Calculated properties

nine-layer rhombohedral RuBaO3, (10-11) face, outermost layer half a plane of BaO, subsurface Ba, from the bulk band edges by r2SCAN meta-GGA -> EA 2.56 eV